Formula, Symmetry, Case, Functional, Remark, Result
rhombohedral HfZr₃WC₅, #160, "neutral hafnium-on-zirconium antisite defect (site 2 of 3), 30-atom cell", DFT-r2SCAN, "doubtful: the cells may differ in a second way, such as a distortion that only some of them made, so their differences needn't come from the stated change", density of states within about 0.4 eV of the Fermi level 0.186 states/eV per atom
rhombohedral Ca₂Pd₃Bi, #166, "neutral palladium-on-bismuth antisite defect, 24-atom cell", DFT-PBEsol, -, density of states within about 0.4 eV of the Fermi level 0.434 states/eV per atom
orthorhombic La₂Pt₂GaGe₅, #38, -, DFT-PBEsol, -, density of states within about 0.4 eV of the Fermi level 0.323 states/eV per atom; energy of mixing from LaPtGa3 and LaPtGe3 in the I4mm structure -8.446 meV/atom
monoclinic NbW₂Mo₈, #12, -, DFT-r2SCAN, -, density of states within about 0.4 eV of the Fermi level 0.512 states/eV per atom
triclinic Hf₃Ni₇, #2, "titanium replacing hafnium (12-fold site), 16.7% Ti", DFT-PBEsol, -, density of states within about 0.4 eV of the Fermi level 0.701 states/eV per atom
La2Ni2SbP, P-6m2, "neutral Sb-on-P antisite, 24-atom cell", WC, -, density of states within about 0.4 eV of the Fermi level 0.641 states/eV per atom
La2PdCu3As4, P-4m2, -, DFT-r2SCAN, -, density of states within about 0.4 eV of the Fermi level 0.301 states/eV per atom
cubic TaIrCu₄, #216, "neutral vacant tantalum site, 24-atom cell", optB88-vdW, -, density of states within about 0.4 eV of the Fermi level 0.551 states/eV per atom
monoclinic TiPt₄Ni₃Si₈, #6, -, DFT (LDA), -, density of states within about 0.4 eV of the Fermi level 0.429 states/eV per atom
orthorhombic Pd₆NiIn₅, #71, -, DFT-r2SCAN, -, density of states within about 0.4 eV of the Fermi level 0.495 states/eV per atom
rhombohedral Ir₂RhCoAl₄, #166, -, vdW-DF3-opt2, -, density of states within about 0.4 eV of the Fermi level 0.375 states/eV per atom
YCuSi, P63/mmc, "Al substituting for Si, 1 in 8", optPBE-vdW, -, density of states within about 0.4 eV of the Fermi level 0.473 states/eV per atom
hexagonal CaPtAs, #187, "neutral platinum-on-arsenic antisite defect, 24-atom cell", rMS-RPBEl, -, density of states within about 0.4 eV of the Fermi level 0.485 states/eV per atom
rhombohedral Ni₃GaC, #166, -, DFT (LDA), -, density of states within about 0.4 eV of the Fermi level 0.528 states/eV per atom
orthorhombic Ti₂In, #63, "gallium replacing indium, 1 in 12", DFT (LDA), -, density of states within about 0.4 eV of the Fermi level 1.152 states/eV per atom
tetragonal Ca₂AgGa₃Ge₄, #115, -, DFT-PBEsol, -, density of states within about 0.4 eV of the Fermi level 0.337 states/eV per atom
hexagonal BaMo₃Te₃, #176, -, r2SCAN+D3(BJ), -, density of states within about 0.4 eV of the Fermi level 0.501 states/eV per atom
tetragonal HfAlC₂, #123, "tin replacing aluminum, 1 in 8", SCAN+rVV10, -, density of states within about 0.4 eV of the Fermi level 0.486 states/eV per atom
monoclinic Mg₂PdAu₈, #12, -, r2SCAN+rVV10, -, density of states within about 0.4 eV of the Fermi level 0.264 states/eV per atom
orthorhombic CaVO₃, -, "sodium replacing vanadium, 1 in 8", DFT-PBEsol, doubtful: the cell isn't fully relaxed, density of states within about 0.4 eV of the Fermi level 0.294 states/eV per atom
tetragonal CaLa₄Te₅, #139, "neutral vacant lanthanum site (site 1 of 2), 50-atom cell", r2SCAN+SOC, -, density of states within about 0.4 eV of the Fermi level 0.522 states/eV per atom
RbTlLiMnH6, P3m1, -, DFT-PBEsol, -, density of states within about 0.4 eV of the Fermi level 0.257 states/eV per atom; spin polarisation near the Fermi level -98.71 %; highest zone-centre vibration of the computed cell 1631 cm⁻¹; largest spin moment on one atom 1.671 μB; energy of mixing from Tl2LiMnH6 and Rb2LiMnH6 in the P-3m1 structure 0.900 meV/atom
tetragonal BaAuAl₆, #123, "neutral vacant aluminum site (5-fold site), 32-atom cell", vdW-DF-cx, -, density of states within about 0.4 eV of the Fermi level 0.294 states/eV per atom
trigonal Hf₄ZrSe₆Te₄, #156, "neutral vacant tellurium site (site 3 of 4), 45-atom cell", HSE06+D3(BJ), -, density of states within about 0.4 eV of the Fermi level 0.212 states/eV per atom
A15 Nb3Sn, Pm-3n, "Mo substituting for Nb, 1 in 24", OFR2, -, density of states within about 0.4 eV of the Fermi level 1.129 states/eV per atom
monoclinic AgAuTe, #12, -, DFT-HSE06, -, density of states within about 0.4 eV of the Fermi level 0.143 states/eV per atom
tetragonal Sr₂Ir₄ZnSn₃, #115, -, AM05, -, density of states within about 0.4 eV of the Fermi level 0.424 states/eV per atom
trigonal Ti₂TaC₂N, #164, "neutral nitrogen-on-carbon antisite defect, 24-atom cell", OFR2, -, density of states within about 0.4 eV of the Fermi level 0.365 states/eV per atom
tetragonal Au₁₂Ag₃Zn, #123, "neutral vacant silver site (site 1 of 2), 32-atom cell", DFT (LDA), -, density of states within about 0.4 eV of the Fermi level 0.283 states/eV per atom
MnGaAl, Amm2, -, DFT-PBEsol, -, density of states within about 0.4 eV of the Fermi level 0.558 states/eV per atom; spin polarisation near the Fermi level -0.36 %; shear modulus (Hill average) 76.44 GPa; Young's modulus (Hill average) 187.1 GPa; largest spin moment on one atom 1.396 μB; Poisson's ratio (Hill average) 0.224
orthorhombic LaYAu₂Ge₂, #44, -, HSE12s, -, density of states within about 0.4 eV of the Fermi level 0.355 states/eV per atom
Ca2Au3Zn6, P31m, "neutral Ca-on-Zn antisite (8-fold site), 33-atom cell", DFT-PBEsol, -, density of states within about 0.4 eV of the Fermi level 0.398 states/eV per atom